Within HSE06-D3(BJ)//r²SCAN+rVV10, the etch step (*O)SiF3 + HCl(g) + H2O(g) → *OH + H2O(g) + SiClF3(g) (HCl breaking the last Si-O back bond, with H2O as the proton's relay; once the site has reacted with 1 HF) on hydroxylated α-quartz SiO2(0001) (9.7 geminal silanols/nm²) (in-plane cell area of 1.44 nm²) is found to have a calculated gap of the thin slab with its surface states (before the step) of 7.45 eV, a highest occupied level of the slab (before the step, relative to vacuum) of -9.12 eV, a lowest unoccupied level of the slab (before the step, relative to vacuum) of -1.67 eV, a calculated gap of the thin slab with its surface states (after the step, with any gaseous product gone) of 7.34 eV, a highest occupied level of the slab (after the step, with any gaseous product gone, relative to vacuum) of -8.86 eV and a lowest unoccupied level of the slab (after the step, with any gaseous product gone, relative to vacuum) of -1.52 eV.
Within HSE06-D3(BJ)//r²SCAN+rVV10, the etch step (*Si)2(*SiH)Si(OH) + H2O(g) + NH3(g) → (*Si)(*SiH)Si(OH)2 + *SiH + NH3(g) (H2O breaking the Si-Si back bond, with NH3 as the proton's relay) on Si(100)-2×1 with the dangling bond of every dimer atom saturated by one H (in-plane cell area of 1.18 nm²) (remark: its k-points omit Γ, so the gap may be too wide) is found to have a calculated gap of the thin slab with its surface states (before the step) of 2.09 eV, a highest occupied level of the slab (before the step, relative to vacuum) of -5.39 eV, a lowest unoccupied level of the slab (before the step, relative to vacuum) of -3.30 eV, a calculated gap of the thin slab with its surface states (after the step, with any gaseous product gone) of 2.20 eV, a highest occupied level of the slab (after the step, with any gaseous product gone, relative to vacuum) of -5.50 eV and a lowest unoccupied level of the slab (after the step, with any gaseous product gone, relative to vacuum) of -3.31 eV.